Calculated properties

crystal  system  functional  remark  C_Q(¹⁷O) [MHz]  electric field gradient asymmetry parameter
low-density a-InGaZnO4 model with ρ = 5.24 g·cm⁻³  O atom (bonded to 2 In and 1 Zn; 3.39 Å from the defect) at interstitial H (charge -1; as H on metal; nearest metals In at 1.8 Å, In at 1.9 Å, Zn at 2.8 Å, Zn at 3.0 Å and Zn at 3.3 Å)  r²SCAN  such values missed their lab check; a learned potential made the glass; usually not the lowest form at this charge; includes a lasting rearrangement of the glass  4.95  0.56